First-principles data

* Cu2SbTe2 in No. 194: r²SCAN+rVV10 unscreened plasma frequency 3.89 eV, RMS Fermi velocity 5.46 ×10⁵ m/s, ρ0λ product 18.9 ×10⁻¹⁶ Ω m², lowest plasma frequency ωp 3.83 eV, maximum Drude plasma frequency 4.02 eV, resistivity–mean free path product along the best axis 18.2 ×10⁻¹⁶ Ω m²
* Li6PaO6 in No. 166: r2SCAN meta-GGA unscreened plasma frequency 1.37 eV, RMS Fermi velocity 2.14 ×10⁵ m/s, ρ0λ product 58.7 ×10⁻¹⁶ Ω m², lowest plasma frequency ωp 1.26 eV, maximum Drude plasma frequency 1.56 eV, resistivity–mean free path product along the best axis 46.4 ×10⁻¹⁶ Ω m²
* V5Ru4Rh in No. 123: r2SCAN meta-GGA unscreened plasma frequency 4.78 eV, RMS Fermi velocity 3.53 ×10⁵ m/s, ρ0λ product 8.70 ×10⁻¹⁶ Ω m², lowest plasma frequency ωp 4.15 eV, maximum Drude plasma frequency 5.07 eV, resistivity–mean free path product along the best axis 7.64 ×10⁻¹⁶ Ω m²
* Sc2Rh2Zn in No. 71: r2SCAN meta-GGA unscreened plasma frequency 4.35 eV, RMS Fermi velocity 4.84 ×10⁵ m/s, ρ0λ product 13.4 ×10⁻¹⁶ Ω m², lowest plasma frequency ωp 3.42 eV, maximum Drude plasma frequency 5.34 eV, resistivity–mean free path product along the best axis 9.11 ×10⁻¹⁶ Ω m²
* Ca2Mg3Si4 in No. 12: r2SCAN meta-GGA unscreened plasma frequency 2.24 eV, RMS Fermi velocity 3.83 ×10⁵ m/s, ρ0λ product 41.3 ×10⁻¹⁶ Ω m², lowest plasma frequency ωp 1.20 eV, maximum Drude plasma frequency 2.73 eV, resistivity–mean free path product along the best axis 30.2 ×10⁻¹⁶ Ω m²
* CsCl-type TiTc: r2SCAN meta-GGA unscreened plasma frequency 7.77 eV, RMS Fermi velocity 6.58 ×10⁵ m/s, ρ0λ product 5.70 ×10⁻¹⁶ Ω m²
* Ba3Au4P2 in No. 12: r²SCAN+rVV10 unscreened plasma frequency 3.36 eV, RMS Fermi velocity 7.82 ×10⁵ m/s, ρ0λ product 35.0 ×10⁻¹⁶ Ω m², lowest plasma frequency ωp 0.69 eV, maximum Drude plasma frequency 4.57 eV, resistivity–mean free path product along the best axis 20.2 ×10⁻¹⁶ Ω m²
* AgAl5 in No. 164: r2SCAN meta-GGA unscreened plasma frequency 8.63 eV, RMS Fermi velocity 11.3 ×10⁵ m/s, ρ0λ product 8.04 ×10⁻¹⁶ Ω m², lowest plasma frequency ωp 7.66 eV, maximum Drude plasma frequency 9.08 eV, resistivity–mean free path product along the best axis 7.38 ×10⁻¹⁶ Ω m²
* Sr2Pd3AlGe4 in No. 115: r2SCAN meta-GGA unscreened plasma frequency 4.78 eV, RMS Fermi velocity 6.56 ×10⁵ m/s, ρ0λ product 14.7 ×10⁻¹⁶ Ω m², lowest plasma frequency ωp 3.21 eV, maximum Drude plasma frequency 5.39 eV, resistivity–mean free path product along the best axis 11.9 ×10⁻¹⁶ Ω m²
* Cr2NiIr in No. 123: r2SCAN meta-GGA unscreened plasma frequency 5.22 eV, RMS Fermi velocity 4.31 ×10⁵ m/s, ρ0λ product 8.34 ×10⁻¹⁶ Ω m², lowest plasma frequency ωp 4.97 eV, maximum Drude plasma frequency 5.69 eV, resistivity–mean free path product along the best axis 7.04 ×10⁻¹⁶ Ω m²
* Ti2Au2In in P4/mbm: r2SCAN meta-GGA unscreened plasma frequency 2.56 eV, RMS Fermi velocity 3.63 ×10⁵ m/s, ρ0λ product 30.2 ×10⁻¹⁶ Ω m², lowest plasma frequency ωp 1.97 eV, maximum Drude plasma frequency 3.45 eV, resistivity–mean free path product along the best axis 17.7 ×10⁻¹⁶ Ω m²
* Mo2RhPt in No. 25: r2SCAN meta-GGA unscreened plasma frequency 5.93 eV, RMS Fermi velocity 6.14 ×10⁵ m/s, ρ0λ product 8.76 ×10⁻¹⁶ Ω m², lowest plasma frequency ωp 4.82 eV, maximum Drude plasma frequency 6.99 eV, resistivity–mean free path product along the best axis 6.61 ×10⁻¹⁶ Ω m²